Computed values

Q: What does r²SCAN+rVV10 give for the reaction N-H* + MoCl5 → N-MoCl4* + HCl at a full inhibitor layer of octylphosphonic acid (bound by OctPO3H2 + NH2* → PC8H18O3* + NH3; 4.3 per nm²), less one molecule per cell, on amorphous Si₃N₄, surface groups: 4.3 NH₂/nm² + 4.3 NH/nm² (1.16 nm² cell) (remark: not checked against measurements; its edge-sharing tetrahedra may be unusually reactive; one patch of a glass that a learned potential made; the reference layer relaxed to a lower form; the slab has a lower form)?
A: The reaction energy (from the separated reactants to the separated products) is 2.11 eV.

Q: What does optB88-vdW//rev-vdW-DF2 give for the reaction C2H6* → 2 CH3* on Si-terminated PtSi(011) (axes b < a < c) (remark: not checked against measurements)?
A: The reaction energy (each species adsorbed separately) is -1.57 eV.